Formula	Space group	Method	Result
MoSi2-type Hf<sub>2</sub>Cu	-	DFT-r2SCAN	phonon-limited resistivity at 300 K along the best direction 27.77 μΩ cm; ratio of the highest to the lowest resistivity by direction 1.40; phonon-limited resistivity at 77 K by Ziman's formula in r2SCAN 5.98 μΩ cm; rise of the phonon-limited resistivity with temperature at 300 K in r2SCAN 0.35 % per K; Drude lifetime of the electrons at 300 K in r2SCAN 12.7 fs; plasma energy in r2SCAN 3.54 eV
Ta<sub>2</sub>Te	No. 129	DFT-PBEsol	phonon-limited resistivity at 300 K along the best direction 115.98 μΩ cm; ratio of the highest to the lowest resistivity by direction 2.29; phonon-limited resistivity at 77 K by Ziman's formula 27.61 μΩ cm; rise of the phonon-limited resistivity with temperature at 300 K 0.35 % per K; Drude lifetime of the electrons at 300 K 5.4 fs; plasma energy in PBEsol 2.52 eV
LaIrGe<sub>2</sub>	No. 63	DFT-r2SCAN	phonon-limited resistivity at 300 K along the best direction 22.10 μΩ cm
Zr<sub>6</sub>CuBi<sub>2</sub>	No. 189	DFT-PBEsol	phonon-limited resistivity at 300 K along the best direction 32.47 μΩ cm; ratio of the highest to the lowest resistivity by direction 4.11; phonon-limited resistivity at 77 K by Ziman's formula 11.16 μΩ cm; rise of the phonon-limited resistivity with temperature at 300 K 0.36 % per K; Drude lifetime of the electrons at 300 K 9.9 fs; plasma energy in PBEsol 2.75 eV
LiCu2Sn	P63/mmc	DFT-r2SCAN	phonon-limited resistivity at 300 K along the best direction 6.82 μΩ cm; ratio of the highest to the lowest resistivity by direction 1.13; phonon-limited resistivity at 77 K by Ziman's formula in r2SCAN 1.26 μΩ cm; rise of the phonon-limited resistivity with temperature at 300 K in r2SCAN 0.36 % per K; Drude lifetime of the electrons at 300 K in r2SCAN 17.5 fs; plasma energy in r2SCAN 6.15 eV
Zr<sub>2</sub>InN	No. 194	DFT-PBEsol	phonon-limited resistivity at 300 K along the best direction 28.59 μΩ cm; ratio of the highest to the lowest resistivity by direction 1.00; phonon-limited resistivity at 77 K by Ziman's formula 3.62 μΩ cm; rise of the phonon-limited resistivity with temperature at 300 K 0.40 % per K; Drude lifetime of the electrons at 300 K 13.8 fs; plasma energy in PBEsol 3.51 eV
TcOsAl2	P4/nmm	DFT-PBEsol	phonon-limited resistivity at 300 K along the best direction 19.89 μΩ cm; ratio of the highest to the lowest resistivity by direction 6.32; phonon-limited resistivity at 77 K by Ziman's formula 3.90 μΩ cm; rise of the phonon-limited resistivity with temperature at 300 K 0.374 % per K; Drude lifetime of the electrons at 300 K 13.8 fs; plasma energy in PBEsol 3.59 eV
HfTiGa2	P4/mmm, tetragonal	DFT-PBEsol	phonon-limited resistivity at 300 K along the best direction 16.59 μΩ cm; ratio of the highest to the lowest resistivity by direction 2.02; phonon-limited resistivity at 77 K by Ziman's formula 3.37 μΩ cm; rise of the phonon-limited resistivity with temperature at 300 K 0.36 % per K; Drude lifetime of the electrons at 300 K 8.9 fs; plasma energy in PBEsol 5.26 eV
K2Au	I4/mmm	DFT-r2SCAN	phonon-limited resistivity at 300 K along the best direction 36.21 μΩ cm; ratio of the highest to the lowest resistivity by direction 2.37; phonon-limited resistivity at 77 K by Ziman's formula in r2SCAN 10.98 μΩ cm; rise of the phonon-limited resistivity with temperature at 300 K in r2SCAN 0.34 % per K; Drude lifetime of the electrons at 300 K in r2SCAN 13.3 fs; plasma energy in r2SCAN 2.86 eV
PrPd5Al2	I4/mmm	DFT-r2SCAN	phonon-limited resistivity at 300 K along the best direction 10.30 μΩ cm; ratio of the highest to the lowest resistivity by direction 1.65; phonon-limited resistivity at 77 K by Ziman's formula in r2SCAN 2.01 μΩ cm; rise of the phonon-limited resistivity with temperature at 300 K in r2SCAN 0.362 % per K; Drude lifetime of the electrons at 300 K in r2SCAN 25.9 fs; plasma energy in r2SCAN 3.99 eV
Ba<sub>2</sub>Hg	No. 139	DFT-r2SCAN	phonon-limited resistivity at 300 K along the best direction 36.96 μΩ cm; ratio of the highest to the lowest resistivity by direction 1.22; phonon-limited resistivity at 77 K by Ziman's formula in r2SCAN 9.31 μΩ cm; rise of the phonon-limited resistivity with temperature at 300 K in r2SCAN 0.337 % per K; Drude lifetime of the electrons at 300 K in r2SCAN 9.8 fs; plasma energy in r2SCAN 3.56 eV
CaRhH<sub>3</sub>	No. 221	DFT-PBEsol	phonon-limited resistivity at 300 K along the best direction 2.19 μΩ cm; ratio of the highest to the lowest resistivity by direction 1.00; phonon-limited resistivity at 77 K by Ziman's formula 0.16 μΩ cm; rise of the phonon-limited resistivity with temperature at 300 K 0.67 % per K; Drude lifetime of the electrons at 300 K 59.0 fs; plasma energy in PBEsol 6.15 eV
LaMg<sub>2</sub>Ga<sub>2</sub>	No. 139	DFT-r2SCAN	phonon-limited resistivity at 300 K along the best direction 20.12 μΩ cm; ratio of the highest to the lowest resistivity by direction 1.60; phonon-limited resistivity at 77 K by Ziman's formula in r2SCAN 4.03 μΩ cm; rise of the phonon-limited resistivity with temperature at 300 K in r2SCAN 0.36 % per K; Drude lifetime of the electrons at 300 K in r2SCAN 15.3 fs; plasma energy in r2SCAN 3.73 eV
Th<sub>2</sub>Sb<sub>3</sub>Se	No. 99	DFT-PBEsol	phonon-limited resistivity at 300 K along the best direction 11.14 μΩ cm; ratio of the highest to the lowest resistivity by direction 33.68; phonon-limited resistivity at 77 K by Ziman's formula 3.09 μΩ cm; rise of the phonon-limited resistivity with temperature at 300 K 0.35 % per K; Drude lifetime of the electrons at 300 K 14.3 fs; plasma energy in PBEsol 4.56 eV
SrLaTe<sub>2</sub>	No. 129	DFT-PBEsol	phonon-limited resistivity at 300 K along the best direction 35.65 μΩ cm; ratio of the highest to the lowest resistivity by direction 26.53; resistivity at 300 K of a square wire 8 nm wide 60.5 μΩ cm
LuSnGe	Cmcm	DFT-PBEsol	phonon-limited resistivity at 300 K along the best direction 10.69 μΩ cm; ratio of the highest to the lowest resistivity by direction 2.52; phonon-limited resistivity at 77 K by Ziman's formula 2.89 μΩ cm; rise of the phonon-limited resistivity with temperature at 300 K 0.35 % per K; Drude lifetime of the electrons at 300 K 10.1 fs; plasma energy in PBEsol 5.60 eV
RhHgCd	No. 123	DFT-PBEsol	phonon-limited resistivity at 300 K along the best direction 4.99 μΩ cm; ratio of the highest to the lowest resistivity by direction 1.90; phonon-limited resistivity at 77 K by Ziman's formula 1.20 μΩ cm; rise of the phonon-limited resistivity with temperature at 300 K 0.35 % per K; Drude lifetime of the electrons at 300 K 30.7 fs; plasma energy in PBEsol 5.19 eV
TaH	No. 66	DFT-PBEsol	phonon-limited resistivity at 300 K along the best direction 8.18 μΩ cm; ratio of the highest to the lowest resistivity by direction 1.31; phonon-limited resistivity at 77 K by Ziman's formula 1.50 μΩ cm; rise of the phonon-limited resistivity with temperature at 300 K 0.37 % per K; Drude lifetime of the electrons at 300 K 15.8 fs; plasma energy in PBEsol 5.88 eV
Hf<sub>3</sub>CdB<sub>4</sub>	No. 187	DFT-r2SCAN	phonon-limited resistivity at 300 K along the best direction 9.25 μΩ cm; ratio of the highest to the lowest resistivity by direction 6.83; phonon-limited resistivity at 77 K by Ziman's formula in r2SCAN 1.99 μΩ cm; rise of the phonon-limited resistivity with temperature at 300 K in r2SCAN 0.396 % per K; Drude lifetime of the electrons at 300 K in r2SCAN 20.6 fs; plasma energy in r2SCAN 4.29 eV
Zr2GeSiTe2	P-4m2	DFT-PBEsol	phonon-limited resistivity at 300 K along the best direction 24.56 μΩ cm; ratio of the highest to the lowest resistivity by direction 2.37; phonon-limited resistivity at 77 K by Ziman's formula 4.30 μΩ cm; rise of the phonon-limited resistivity with temperature at 300 K 0.37 % per K; Drude lifetime of the electrons at 300 K 42.7 fs; plasma energy in PBEsol 1.94 eV
LaMgPd	No. 189	DFT-PBEsol	phonon-limited resistivity at 300 K along the best direction 43.87 μΩ cm; ratio of the highest to the lowest resistivity by direction 1.59; phonon-limited resistivity at 77 K by Ziman's formula 11.98 μΩ cm; rise of the phonon-limited resistivity with temperature at 300 K 0.35 % per K; Drude lifetime of the electrons at 300 K 9.3 fs; plasma energy in PBEsol 3.00 eV
RhSn	No. 198	DFT-PBEsol	phonon-limited resistivity at 300 K along the best direction 47.77 μΩ cm; ratio of the highest to the lowest resistivity by direction 1.00; phonon-limited resistivity at 77 K by Ziman's formula 8.22 μΩ cm; rise of the phonon-limited resistivity with temperature at 300 K 0.35 % per K; Drude lifetime of the electrons at 300 K 29.5 fs; plasma energy in PBEsol 1.86 eV
Sc<sub>2</sub>PCl<sub>2</sub>	No. 164	DFT-PBEsol	phonon-limited resistivity at 300 K along the best direction 16.96 μΩ cm; ratio of the highest to the lowest resistivity by direction 137.56; phonon-limited resistivity at 77 K by Ziman's formula 2.74 μΩ cm; rise of the phonon-limited resistivity with temperature at 300 K 0.391 % per K; Drude lifetime of the electrons at 300 K 16.9 fs; plasma energy in PBEsol 3.37 eV
SrPdP	No. 187	DFT-PBEsol	phonon-limited resistivity at 300 K along the best direction 15.10 μΩ cm; ratio of the highest to the lowest resistivity by direction 11.73; phonon-limited resistivity at 77 K by Ziman's formula 3.59 μΩ cm; rise of the phonon-limited resistivity with temperature at 300 K 0.36 % per K; Drude lifetime of the electrons at 300 K 9.3 fs; plasma energy in PBEsol 4.92 eV